DFT results

| Compound | Symmetry | Case | Theory | Remark | Formation energy E_f [eV] |
|---|---|---|---|---|---|
| In2GaAlP4 | Pc | neutral In-on-P antisite (next to 1 Al, 2 Ga and 1 In), 32-atom cell, from the pure elements | PBEsol+D3(BJ) | doubtful: it includes the strain energy of another functional's geometry | 2.49 |
| TiNbMo2 | Fm-3m | neutral Ti-on-Nb antisite defect, 32-atom supercell, referenced to the pure elements | r2SCAN | - | 0.27 |
| ScRu2Ge2 | I4/mmm | neutral Ge-site vacancy, 25-atom supercell, referenced to the pure elements | PET-OMat-S (machine-learned potential) | doubtful: the cell, or its vacuum, may be too small for this result | 2.20 |
| Cd2Hg2STe3 | P1 | neutral Hg-site vacancy (next to 2 S and 2 Te), 32-atom supercell, referenced to the pure elements | r2SCAN | - | 1.95 |
| CrPd9Au2 | P4/mmm | neutral Au-on-Pd antisite defect (site 2 of 4), 24-atom supercell, referenced to the pure elements | SevenNet-l3i5 (machine-learned potential) | not the ground state | -0.15 |
| ZrTiGe2Te2 | P4mm | neutral Ge-site vacancy, 24-atom supercell, referenced to the pure elements | optB88-vdW | doubtful: it includes the strain energy of another functional's geometry | 1.21 |
| RhCo3 | P6_3/mmc | neutral interstitial H atom, 24-atom supercell, Co-rich conditions | BEEF-vdW | doubtful: it includes the strain energy of another functional's geometry | 0.37 |
| In3Ga4AsSb6 | P1 | neutral In-site vacancy (site 3 of 3), 28-atom supercell, referenced to the pure elements | HSE06 | doubtful: it includes the strain energy of another functional's geometry | 2.86 |